[SevenNet-l3i5 (machine-learned potential)] TiRuIrSn (I-4m2), Zn substituting for Sn, 1 in 8: substitution energy = -0.64 eV
[rev-vdW-DF2] trigonal PtTe4Ti (P-3m1, #164), Bi-on-Pt substitution (BiPt), 1 out of 4 (remark: doubtful: it includes the strain energy of another functional's geometry): substitution energy = 1.69 eV
[r2SCAN meta-GGA] triclinic AuBa8N2 (P-1, #2), O-on-N substitution (ON), 1 out of 6: substitution energy = -3.76 eV
[PET-OMAD-S (machine-learned potential)] orthorhombic Al3La2Pt4Si (C222, #21), Ga-on-Pt substitution (GaPt) (site 3 of 3), 1 out of 12: substitution energy = 1.51 eV
[PET-OMat-S (machine-learned potential)] hexagonal Nb5Si3, Rh-on-Nb substitution (RhNb) (8-fold site), 1 out of 20: substitution energy = 0.05 eV
[DFT-LDA] trigonal HfS6TiZr (P3m1, #156), P-on-S substitution (PS) (site 1 of 6), 1 out of 24 (remark: doubtful: it includes the strain energy of another functional's geometry): substitution energy = 2.51 eV
[PET-OMAD-S (machine-learned potential)] triclinic CdPbSe4Sn2 (P-1, #2), Sb-on-Pb substitution (SbPb), 1 out of 4: substitution energy = 0.79 eV
[SevenNet-0 (machine-learned potential)] rhombohedral Cl6In2KY (R3, #146), Tl-on-In substitution (TlIn) (site 2 of 2), 1 out of 6: substitution energy = -0.42 eV
[BEEF-vdW] rhombohedral Sb (R-3m, #166), Pt on a lattice site (PtSb), 1 out of 32 (remark: doubtful: it includes the strain energy of another functional's geometry): substitution energy = 0.25 eV
[DFT-LDA] NiAs-type AlAs (P63/mmc), Hg substituting for Al, 1 in 18 (remark: doubtful: it includes the strain energy of another functional's geometry): substitution energy = 1.65 eV
[r2SCAN+rVV10] Nb2MoSe2Te4 (P3m1), Bi substituting for Te (site 3 of 4), 1 in 16: substitution energy = 1.03 eV
[rev-vdW-DF2] monoclinic Ge4S3Se4Sn3 (Cm, #8), Al-on-Ge substitution (AlGe) (site 2 of 4), 1 out of 12 (remark: doubtful: it includes the strain energy of another functional's geometry): substitution energy = -0.29 eV